Simulation summary

(11-20) AlBN$_2$ surface in P3m1, 4.3 Å slab | PBEsol | mean nearest-neighbour (NN) spacing 1.575 Å | height difference between the highest and lowest nuclei in the film 3.064 Å | closest atom–atom distance 1.430 Å
AlN in F-43m, (110) surface, 4.7 Å film | PBE | mean nearest-neighbour (NN) spacing 1.832 Å | height difference between the highest and lowest nuclei in the film 3.118 Å | closest atom–atom distance 1.799 Å
Ni3In2Bi2 in C2/m, (001) surface, 10.5 Å film | PBE | mean nearest-neighbour (NN) spacing 2.615 Å | height difference between the highest and lowest nuclei in the film 8.219 Å | closest atom–atom distance 2.590 Å
MgZnO2 in R3m, (11-20) surface, 4.8 Å film | r²SCAN | mean nearest-neighbour (NN) spacing 1.889 Å | height difference between the highest and lowest nuclei in the film 3.240 Å | closest atom–atom distance 1.844 Å
Zn2SSe in P3m1, (11-20) surface, 3.9 Å film | PBE | mean nearest-neighbour (NN) spacing 2.304 Å | height difference between the highest and lowest nuclei in the film 2.492 Å | closest atom–atom distance 2.268 Å
Sn$_2$GeSb$_6$Te$_{12}$, 2D slab | PBE | mean nearest-neighbour (NN) spacing 3.044 Å | separation of the outermost nuclei along the surface normal 11.07 Å | a 7.540 Å | mean interatomic distance between germanium and its 6 nearest neighbouring atoms 3.056 Å | mean interatomic distance between tin and its 6 nearest neighbouring atoms 3.154 Å
(0001) hcp Fe surface in P6$_3$/mmc, 9.6 Å slab | PBEsol (remark: doubtful) | mean nearest-neighbour (NN) spacing 2.336 Å | height difference between the highest and lowest nuclei in the film 7.579 Å | closest atom–atom distance 2.322 Å
MgPb, (100) film, about 11 Å thick (on the ordered crystal's own axes), with Li for the outermost Mg | PBEsol | mean nearest-neighbour (NN) spacing 3.047 Å | separation of the outermost nuclei along the surface normal 7.821 Å | substituent–host NN distance in the slab 3.029 Å